Computed values

Co2GeAs [P-6m2] | r2SCAN meta-GGA | ρ 8.05 g/cm3 | energy relative to competing phases 248 meV/atom | atomization energy per atom 3.97 eV atom⁻¹ | electronic DOS g(EF) 0.56 per eV per atom
Na2CdTe2 [Ibam] | HSE06 hybrid DFT | theoretical Eg 2.23 eV
Nb2Mo2C3 [C2/m] | r2SCAN meta-GGA | bulk elastic modulus 228 GPa
K3W2Br9 [P63/m] | HSEsol | V/N 29.9 Å^3/atom
ZnGaAlAs2S [P3m1], (11-20) surface | r2SCAN meta-GGA | surface energy per unit area 0.68 J m⁻²
Ti2B [I4/mcm], compare: mixture | RPBE against the same mixture relaxed again | ΔE_RPBE vs. competing-phase mixture 160 meV/atom
BaPoO3 [Imma] | r2SCANh | net magnetic moment μ 0.00 μ_B/atom
Au2P2S6 [C2/c] | LAK | ρ 3.62 g/cm3
W2Tc2H3 [Pbam] | r2SCAN meta-GGA | ρ 14.36 g/cm3 | energy relative to competing phases 102 meV/atom | atomization energy per atom 5.01 eV atom⁻¹ | electronic DOS g(EF) 0.34 per eV per atom
AlNb2N3 [R-3m] | r2SCAN meta-GGA | V/N 9.9 Å^3/atom
La3V4Fe3 [P-3m1] | r2SCAN meta-GGA (remark: the magnetic order is undecided) | net magnetic moment μ 0.00 μ_B/atom
Tl2O [P-3m1], (10-13) surface | r2SCAN+rVV10 | surface energy per unit area 0.36 J m⁻²